The band of the bend of OH bonded to Hf and Si (one mode per cell) at the reacting site before the step O-H* + O-HfCl3* → (O)2HfCl2* + HCl (earlier: HfCl4 binds at O-H and loses Cl as HCl) on a-SiO₂ (4.1 OH/nm²) (slab model with a cell area of 1.5 nm²) was studied in rev-vdW-DF2 (remark: not checked against measurements; one small patch, and a learned potential made the glass), where its infrared band strength per cell for out-of-plane polarisation equals 74 km/mol.
interstitial hydrogen in amorphous InGaZnO₄ quenched at 3 K/ps (168-atom cell, configuration 5) was studied in DFT (r2SCAN) (remark: a learned potential made the glass; not checked against measurements; the RPA puts such levels lower in energy), where its (+1/-1) transition level below the conduction band minimum (most stable site for each charge state, hydride only for charge -1) equals -0.92 eV and its E_C − ε(+1/-1) with each charge state at its lowest-energy site equals -0.85 eV.